Hg3PbS4 (P-43m) | r²SCAN (remark: doubtful: the cell and its end members may not have kept one structure) | enthalpy of mixing ΔH_mix from the F-43m end members HgS and PbS 21.42 meV atom⁻¹